At the DFT-r2SCAN level, Y2In2Se (R-3m) shows a CIELAB a* − b* of -14.8. According to r2SCAN+rVV10, MgSn2Sb2 (Cmc21) has a CIELAB a* − b* of 0.9. According to DFT-r2SCAN, La4Mg3Al (R-3m) has a CIELAB a* − b* of -2.0. According to DFT-r2SCAN, Sc3ReO (R-3c) has a CIELAB a* − b* of 9.2.